{"compound": "cubic ZnS(100)/ZnGa2S4(100) interface", "method": "r2SCAN+rVV10 with HSE06 band edges", "valence offset (film less substrate) [eV]": 0.212, "conduction offset (film less substrate) [eV]": 0.0430}
{"compound": "tetragonal GeO2(101)/MnTiO3(0001) interface", "method": "r2SCAN+rVV10 with HSE06 band edges", "valence offset (film less substrate) [eV]": -2.58, "conduction offset (film less substrate) [eV]": -2.18}